Calculated properties

crystal  space group  case  theory  result
Mg4HgSSe4  Cm  -  HSE06 hybrid DFT  calculated band gap 1.75 eV
TiSi (titanium silicide)  -  (100)-oriented film, ca. 10 Å thick, outermost silicon exchanged for carbon  DFT (PBEsol)  density of states within about 0.2 eV of the Fermi level 0.523 states/eV per atom